First-principles data

## Ru(0001) (clean surface), tetrakis(ethylmethylamido)hafnium adsorbed on a full inhibitor layer of 3-hexyne (bound by hexyne → C6H9* + ½ H2; 3.2 per nm²), in-plane cell area 1.57 nm²
r²SCAN+rVV10 results
closest-contact distance r_min from adsorbate H to inhibitor H: 2.05 Å
vertical distance of the precursor's Hf above the undisturbed layer's highest heavy atom: 3.3 Å
Bader net charge of the adsorbate: 0.01 e

## amorphous SiO2 surface with an OH density of 4.1 nm⁻², bis(tert-butylimido)bis(dimethylamido)molybdenum adsorbed on a full inhibitor layer of (dimethylamino)trimethylsilane (bound by SiMe3(NMe2) + H* → SiC3H9* + C2H7N; 2.8 per nm²), less one molecule per cell,, in-plane cell area 1.45 nm²
r²SCAN+rVV10 results
remark: one patch of a glass that a learned potential made; the slab has a lower form
closest-contact distance r_min from adsorbate H to inhibitor H: 1.97 Å
vertical distance of the precursor's Mo above the undisturbed layer's highest heavy atom: 2.0 Å
Bader net charge of the adsorbate: 0.01 e